Computed values

[DFT (LDA)] K5CuSb2 (R-3m), S substituting for Sb, under +1.2% of biaxial strain in the (0001) plane (on the ordered crystal's own axes), 1 in 8: calculated width of the largest electronic gap close to EF = 0.563 eV, calculated HOMO-LUMO gap = 0.000 eV
[DFT-r2SCAN] InGa4AlP6 (R3): calculated width of the largest electronic gap close to EF = 1.688 eV, calculated HOMO-LUMO gap = 1.688 eV
[DFT-PBE] Sc4SnO8 (C2/m, No. 12), neutral oxygen vacancy defect (next to 2 Sc and 1 Sn), 26-atom simulation cell: calculated width of the largest electronic gap close to EF = 2.257 eV, calculated HOMO-LUMO gap = 2.257 eV
[DFT-PBEsol] Ag5AuIn2 (C222): average bond length from Ag to its 12 closest atoms = 2.928 angstrom
[DFT-PBEsol] ZnSnSb2 (I-42d), (110) surface, 8.9 Å film: surface energy = 0.54 J m-2
[DFT-PBE] Cu2AlGaSe4 (I-4), Bi substituting for Se, 1 in 16: substitutional energy = 2.18 eV
[RPBE] (11-20) CoAg surface (P-6m2, No. 187), film 6.8 angstroms in thickness: net magnetic moment μ = 0.91 μB/atom
[PBE+D3(BJ)] InGaS2 (P-3m1, No. 164), two-dimensional structure, thickness 1 layer: ΔHf = -0.59 eV atom⁻¹
[DFT-PBE] Mg3Ag13 (P4mm), In substituting for Ag (site 8 of 9), 1 in 26: DOS within ~0.4 eV of EF = 0.240 states/eV per atom
[DFT-PBEsol] WVN2 (P6_3/mmc, No. 194), neutral boron interstitial, relative to the pure elements, supercell of 32 atoms (remark: doubtful: it includes the strain energy of another functional's geometry): formation energy E_f = 3.54 eV
[PBE+D3(BJ)] TaSeTe (R3m, No. 160), substitutional bismuth on the selenium site, with 14.3% bismuth: DOS within ~0.4 eV of EF = 0.555 states/eV per atom
[DFT-PBE] (100) C16 Al2Cu surface, film 6.1 angstroms in thickness: surface energy = 1.26 J m-2
[DFT-PBEsol] (110) Cu4OS surface (P-43m, No. 215), film 9.6 angstroms in thickness (remark: doubtful): smallest interatomic separation = 1.869 angstrom
[vdW-DF-cx] LaPdGa3 (I-4m2, No. 119): DOS within ~0.2 eV of EF = 0.411 states/eV per atom
[DFT-PBE] InAlPAs (R3m), neutral As vacancy, 28-atom cell: average outward displacement of the defect's nearest neighbors = -0.244 angstrom, maximum change in position of a host atom = 0.522 angstrom
[DFT-PBEsol] CoFe (P-6m2), (11-20) surface, 4.8 Å film: surface energy = 2.69 J m-2
[DFT-PBE] Ge5SiN8 (I-4), neutral Si interstitial, 28-atom cell: maximum change in position of a host atom = 1.138 angstrom
[DFT-PBEsol] C14 Mg2Y (P63/mmc), (10-10) surface, 5.2 Å film: surface energy = 0.95 J m-2
[rVV10] (010) TiVSi4 surface (Amm2, No. 38), film 3.5 angstroms in thickness (remark: doubtful: it includes the strain energy of another functional's geometry): surface energy = 2.05 J m-2
[PBEsol+SOC] MgCd3, (111) film, about 10 Å thick, with In for the outermost Cd (remark: doubtful): DOS within ~0.2 eV of EF = 0.360 states/eV per atom
[DFT-PBEsol] (10-10) In3AsSb2 surface (P-3m1, No. 164), film 10.6 angstroms in thickness: mean nearest-neighbour distance = 2.833 angstrom, z_max − z_min of the slab's atomic positions = 9.723 angstrom, smallest interatomic separation = 2.698 angstrom
[rev-vdW-DF2] Nb2Mo2S5Se3 (P3m1), Sb substituting for Se (site 3 of 3), 11.1% Sb: DOS within ~0.4 eV of EF = 0.421 states/eV per atom
[DFT-PBEsol] monoclinic Nb6C5 (C2/m), (110) surface, 4.5 Å film (remark: doubtful: it includes the strain energy of another functional's geometry): surface energy = 3.20 J m-2
[MACE-MPA-0 (machine-learned potential)] (11-20) europium digermanide surface (P6/mmm, No. 191), film 4.4 angstroms in thickness: surface energy = 0.66 J m-2